First-principles data

## Sc4PdPt2Au intermetallic [R-3m]
DFT (r2SCAN) results
bulk modulus B: 133 GPa

## HfRuPtAl intermetallic [I-4m2]
DFT (r2SCAN) results
bulk modulus B: 212 GPa

## La3Y13O24 [C2]
DFT (r2SCAN) results
bulk modulus B: 141 GPa

## C18H24CuN2O12 [P-1]
r2SCAN+rVV10 results
bulk modulus B: 22 GPa